third transition state in the aqueous cleavage of the Ge-N bond of GeF3-NHGe(OH)3 (a cluster model of the oxidised surface of a nitride of Ge) by OH⁻, 3 further explicit waters, etchant at 1 mol/L, associative path; at this point: Ge-O forms / B3LYP-D4/C-PCM / Ge–N(leaving group) distance 1.840 Å / magnitude of the unstable-mode frequency 69 cm^-1 / incipient Ge–O bond length 2.734 Å / angle of the bond being formed to the leaving-group bond 80 °